Cd1 Hg1 S1 Se1 (R3m, rhombohedral), -1% [0001] uniaxial strain by r2SCAN => calculated band gap Eg 0.19 eV
B3 BeS by GW (G0W0@PBE) => calculated direct gap Eg,dir 7.369 eV
Al2 As1 B2 N3 (P3m1, trigonal) by PET-OMat-S (machine-learned potential) => formation energy from the elements -0.65 eV per atom
Na2LiAlH6 (Fm-3m), +1% uniaxial strain along [110] by r2SCAN (remark: doubtful) => harmonic mean of the directional hole effective masses 0.645 m₀
ordered MoS0.25Se1.75 (P3m1, trigonal), (0001) in-plane biaxial strain of -1% by rev-vdW-DF2 => harmonic mean of the directional hole effective masses 1.382 m₀, elastic strain energy 2.977 meV per atom, average in-plane stress (σxx + σyy)/2 (tensile > 0) -2.275 GPa
As1 Cd2 I1 (R3m, rhombohedral) by PET-OMat-S+D3(BJ) (machine-learned potential) => GH 6.59 GPa, Hill Young's modulus EH 18.22 GPa, C11 61.46 GPa, C12 34.69 GPa, C13 8.78 GPa, C33 29.97 GPa
Cu1 O3 Si1 (R32, rhombohedral) by LDA+U => total magnetic moment per atom 0.20 Bohr magnetons per atom
ordered InSe0.5S0.5 (P63mc, hexagonal) by PBE+D3(BJ) => C13 13.46 GPa, C33 40.05 GPa, C44 9.36 GPa, Hill-averaged Poisson ratio 0.277
CdAgPO4 (Cmcm), -0.5% biaxial strain in the (001) plane by PET-OMAD-S (machine-learned potential) => average volume per atom 12.3 Å3/atom
Fe1 H4 Rb1 (P4/mmm, tetragonal) by PBEsol (remark: not the ground state) => mean density of states in a window of roughly ±0.4 eV centred on EF 0.746 states/eV per atom, largest local magnetic moment (spin contribution) 1.484 μ_B
Al1 O4 Ta1 (P2/c, monoclinic) by PBE => E − E(P-4m2) -204.5 meV per atom
TiO2 (anatase), (001) in-plane biaxial strain of +2.4%, no out-of-plane cell relaxation by PBE => lowest zone-centre optic mode frequency (negative when imaginary) -57.55 cm⁻¹, ε∞ (isotropic average) 6.819, orientationally averaged refractive index in the long-wavelength limit 2.611, birefringence n∥ − n⊥ relative to the optic axis -0.069 [experiment: unstrained TiO2 (anatase, I41/amd): electronic permittivity 6.25 (at 600 nm), refractive index 2.55 (in air), size of the birefringence 0.073 (at 589 nm, uniaxial negative)]
In1 K1 S2 (R-3m, rhombohedral), (0001) in-plane biaxial strain of +1.5% by MACE-MPA-0 (machine-learned potential) => elastic strain energy 3.472 meV per atom, average in-plane stress (σxx + σyy)/2 (tensile > 0) 1.474 GPa
Ag1 Cu2 Zr1 (Fm-3m, cubic) by PBE => mean density of states in a window of roughly ±0.2 eV centred on EF 0.757 states/eV per atom, average vF 4.043 10⁵ m/s, GH 35.88 GPa, Hill Young's modulus EH 98.08 GPa, C11 142.6 GPa, C12 112.8 GPa
Al1 Au1 Ge2 O6 (Pmm2, orthorhombic), under 5 GPa pressure by PBEsol => mean density of states in a window of roughly ±0.2 eV centred on EF 0.128 states/eV per atom
Pb2SnZrO6 (P4/mmm), at 9 GPa by PBEsol => average volume per atom 13.2 Å3/atom